Simulation summary

methylated amorphous SiO2 as a model for SiOCH, with 2.8 Si–CH3 nm⁻² and 1.4 OH nm⁻², reaction O-H* + SiH3(NiPr2) → O-SiH2(NiPr2)* + H2 (SiH3(NiPr2) = (diisopropylamino)silane), lateral cell area: 1.45 nm² by r2SCAN+rVV10 (remark: one patch of a glass that a learned potential made; the slab may have a lower form) => QTAIM charge of the reacting O atom at the transition state -1.55 e, QTAIM charge of the reacting Si atom at the transition state 2.98 e
bare Cu(100), tetrakis(ethylmethylamido)hafnium adsorbed, 1.01 nm² cell by transition-state theory on optB88-vdW//r2SCAN+rVV10 (remark: not checked against measurements; crowded by its periodic images) => Arrhenius Ea for molecular desorption at 250 °C 1.75 eV, log10 of the molecular desorption rate constant in s⁻¹ at 150 °C 1.8, log10 of the molecular desorption rate constant in s⁻¹ at 250 °C 5.8, log10 of the molecular desorption rate constant in s⁻¹ at 350 °C 8.5, log10 of the molecular desorption rate constant in s⁻¹ at 450 °C 10.4
3-layer stack of H-MoTe2 in AbA CaC AcA stacking, site letters run upward through the stack, cations lowercase and anions uppercase by HSE06 on r2SCAN+rVV10 geometries (remark: not checked against measurements) => layer-projected weight of the conduction band minimum (CBM) on layer 2 from the bottom 52 %, layer-projected weight of the conduction band minimum (CBM) on layer 3 from the bottom 33 %
bare MgO(100), C atom (bonded to 3 H and N; one of 6 alike) of intact adsorbed ZrCp(NMe2)3, coverage 0.71 per nm² by r2SCAN+rVV10 (remark: a bond of the surface opens) => minimum bond distance r_min(C–H) 1.09 angstrom, longest C–H bond 1.10 angstrom, bonded C–N distance 1.46 angstrom, Δz above the uppermost heavy atom of the adsorbate-free surface 2.7 angstrom
Al0.83Sc0.17N (wurtzite), Gd content 16.7% of cation sites, 0 GPa, Al32Sc8Gd8N48 quasirandom supercell, single configuration by HSE06 on r2SCAN+rVV10 geometries (remark: this method missed its lab check; 4f levels left out) => computed energy band gap (counting any defect levels) 4.08 eV
Rb–Tl pair (neutral atoms, isolated), lowest state found, referenced to the free atoms by scalar-relativistic r2SCAN (remark: not checked against measurements; lacks spin-orbit coupling, which matters here) => two-body interaction energy at 1.8 Å separation 13.48 eV, two-body interaction energy at 2 Å separation 6.820 eV, two-body interaction energy at 2.2 Å separation 3.344 eV, two-body interaction energy at 2.4 Å separation 1.503 eV, two-body interaction energy at 2.6 Å separation 0.546 eV, two-body interaction energy at 2.8 Å separation 0.080 eV
In2O3 (amorphous), O atom (bonded to 4 In; 3.05 Å from the defect) at an O vacancy holding two H (charge 0; as two H on metals; the missing O was bonded to 4 In; nearest metals In at 2.0 Å, In at 2.2 Å, In at 2.3 Å, In at 2.6 Å and In at 3.7 Å) by HSE06 on r2SCAN geometries (remark: such values missed their lab check; a learned potential made the glass) => NQCC C_Q for ¹⁷O -2.16 MHz
the gas-phase protolysis IrH(CO)4 + N2H4 → Ir(NH2NH)(CO)4 + H2 by ωB97X-D3(BJ) => length of the reacting Ir–H bond in the first reactant 1.62 angstrom, Mayer bond index for the Ir-H bond that reacts in the first reactant 0.76, q_Hirshfeld(Ir) in the first reactant -0.02 e, R_H–N (reacting bond in reactant 2) 1.02 angstrom, Mayer bond order in reactant 2 of the H–N bond involved in the reaction 0.99
TiO2:Nd,F (rutile, 1 Nd_Ti + 1 F_O in 8 f.u.), lowest-energy arrangement identified, unstressed, P1, a ≤ b in the ideal rutile setting, single-domain constant-strain response at 0 K by DFT (PBEsol) (remark: the same calculation in r2SCAN+rVV10 missed its lab check; the rutile cell is partly reconstructed; the cell is polar, so this may be a frozen ferroelectric's response; undoped rutile TiO2 comes out much too soft) => lowest principal static dielectric constant 14.1, intermediate principal value of the static permittivity tensor 46.8, largest principal static dielectric constant 53.9
α-Al2O3 in R-3c, vacancy of Al, charge +2, spin 3/2, about C1 symmetry, nucleus: O with 3 Al at 1.85 to 1.95 Å, 3.06 Å from the atom with the most spin by r2SCAN on HSE06 geometries (remark: a lower, rearranged state exists; the state is in doubt; in a test radical the isotropic part was over 25% off the all-electron value) => isotropic hyperfine interaction with the oxygen-17 nucleus -28.9 MHz, electron–nuclear dipolar coupling constant T for ¹⁷O (A∥ = A_iso + 2T) -35.1 MHz
single gas-phase pair of neutral K atoms, lowest state found, referenced to the free atoms by scalar-relativistic ωB97M-V (remark: not checked against measurements) => two-body interaction energy at 1.8 Å separation 7.385 eV, two-body interaction energy at 2 Å separation 3.810 eV, two-body interaction energy at 2.2 Å separation 1.974 eV, two-body interaction energy at 2.4 Å separation 0.998 eV, two-body interaction energy at 2.6 Å separation 0.430 eV, two-body interaction energy at 2.8 Å separation 0.058 eV
otherwise clean Si(001)-2×1 with one Ge atom substituted at the nearest equivalent top-layer site that is not bonded to the site, reaction SiH2* → SiH* + H* (decomposition of an adsorbed fragment; the group's H moves to a surface Si atom that is two bonds from its site) bridging the two atoms of one dimer (Si and Si), 2.36 nm² slab cell by r2SCAN+rVV10 (remark: this method missed its lab check on barriers; the path was followed in a higher electronic state) => reaction barrier 1.09 eV, ΔE‡_rev 1.02 eV
AlH(CH3)2Cl* + TaCl4* → Ta(CH3)Cl4* + AlH(CH3)Cl* on Al3Ta(110) (Al termination) by harmonic transition-state theory on rev-vdW-DF2 (remark: this method missed its lab check on barriers; the program warned about an electronic state; the saddle is only one stage's, and another may be higher; the barrier may be too low, as DFT didn't follow the whole path; DFT didn't follow the whole path) => log10 k_fwd (s⁻¹ per site, unit coverages) at 200 °C -10.6, log10 k_fwd (s⁻¹ per site, unit coverages) at 300 °C -6.9, log10 k_fwd (s⁻¹ per site, unit coverages) at 400 °C -4.2
polar orthorhombic (space group No. 29) ZrO2 with Si on 6.25% of cation sites and uncompensated V_O on 3.12% of the O sublattice, stress-free, one Zr30Si2O62 SQS, monodomain, 1 = long axis, 3 = polarization direction with fluorite as the nonpolar reference by DFT (LDA) (remark: not checked against measurements) => elastic stiffness C11 354 GPa, elastic stiffness C22 377 GPa, elastic stiffness C33 377 GPa, elastic stiffness C23 139 GPa, elastic stiffness C13 127 GPa, elastic stiffness C12 144 GPa
amorphous SiC:H dielectric whose H atomic fraction is 42% (represented by Si40C44H60), one He atom, most favorable site in one cell, center to nearest glass atom 2.89 Å before insertion, shortest contact after insertion 2.89 Å for He–H by r2SCAN on r2SCAN+rVV10 geometries (remark: not checked against measurements; the glass is a bond-switching model) => solution energy (relative to the free gas, negative if bound) 0.00 eV
bare Mo(110) surface, ordered monolayer of the carboxylic acid C12H24O3 (R-COOH → RCOO* + ½ H2, R = 11-hydroxyundecyl), grafting density 4.09 molecules/nm², 2 per simulation cell by rev-vdW-DF2 (remark: a carboxylate has bent over, and binds through its carbon too) => number of gauche defects in the chains 0 per cell, average number of bonds formed with the substrate 6 per molecule, average adsorbate–substrate bond length d(O–Mo) 2.18 angstrom, average adsorbate–substrate bond length d(C–Mo) 2.43 angstrom
bare RuAl(110), surface Ru atom (bonded to H, 6 Al and 4 Ru, and to Si of the adsorbate; 0.1 Å above the adsorbate-free surface's top heavy atom; one of 2 alike) beside reacted trisilylamine (split into H4NSi3 (on Al and Ru) and 5 × H (on Ru)), coverage 1.00 per nm² by PBEsol ΔSCF on r2SCAN+rVV10 geometries (remark: its lab check passed, but had no case like this; its calibration, in a metal, may not carry over; other products may be lower) => ruthenium 3d5/2 electron binding energy below the Fermi level after calibration against a single experimental peak 278.88 eV
one H2 molecule on free-standing graphene with a Stone-Wales defect, physically adsorbed by r2SCAN+rVV10 => COM–sheet midplane separation 3.36 angstrom, lateral center-of-mass offset from the defect center 0.34 angstrom, acute angle between the molecule's axis and the sheet's normal 88 degrees, net charge of the molecule from Bader analysis 0.00 e, minimum distance between H of the molecule and C of the sheet 3.15 angstrom, H-H bond length in the molecule 0.743 Å
amorphous InGaZnO4 with 6.9 OH per nm², reaction O-ZnEt* + H2O → O-Zn(OH)* + C2H6 (co-reactant's ligand exchange; following O-H* + ZnEt2 → O-ZnEt* + C2H6; the grafted Zn is bonded to two O of the surface), 1.16 nm² cell by HSE06-D3(BJ)//r2SCAN+rVV10 (remark: not checked against measurements; one patch of a glass that a learned potential made) => energy of adsorption before reaction, with negative values for bound states -0.90 eV, reaction energy after desorption of the gaseous product, relative to the separated reactants -0.13 eV, reaction energy for the lowest-energy site found, between separated reactants and separated products -1.01 eV, energy of the adsorbed products relative to the separated reactants, before desorption -0.51 eV, desorption energy E_des (gaseous product) 0.38 eV
the gas-phase abstraction AlCl3 + CH3 → AlCl2 + CH3Cl by r2SCAN-D4//ωB97X-D3(BJ) => ΔrH(298 K) 139.0 kJ mol⁻¹
tetragonal PbZr0.5Ti0.5O3(001) thin film (space group P4mm) with aluminum (001) top and bottom electrodes shorted together, 17 cation planes thick, ending in PbO, ordered alloy, fcc Al strained to fit the film, abrupt single-domain model by PBEsol on r2SCAN+rVV10 geometries (remark: the same calculation in r2SCAN+rVV10 missed its lab check; an electrode reconstructed; includes any change in the interface's bonding) => Φn(P away from electrode) − Φn(P toward electrode) 0.63 eV
gaseous ZnCl(NC4H8), name: chloro(pyrrolidino)zinc by binary-encounter-Bethe (BEB) theory on Hartree-Fock orbitals with an ωB97M-V threshold (remark: not checked against measurements) => peak value of the total electron ionisation cross-section Q_ion 17.6 Å², electron energy at the peak of the ionisation cross section 78 eV
single Cu atom adsorbed at the B step edge (triangular microfacet) of Ru(0001) by DFT (PBEsol) (remark: the same calculation in r2SCAN+rVV10 missed its lab check on metal adatoms) => E_ads(step foot) relative to the gas-phase atom (negative = exothermic) -4.158 eV
W in #229, Fe on W's site at the 1/2⟨111⟩ edge dislocation, dislocation with b = 1/2⟨111⟩ lying along ⟨112⟩ in the (110) slip plane, defect–image distance 7.7 Å along the line by r2SCAN on PBEsol geometries (remark: this method missed its lab check; relaxed with another moment than this method's) => binding energy to the dislocation (positive = attractive) 1.13 eV